First-principles data

rutile PbO2; r2SCAN meta-GGA; heat of formation: -1.00 eV/atom; vs expt.: formation enthalpy -277 kJ/mol (rutile, 298 K)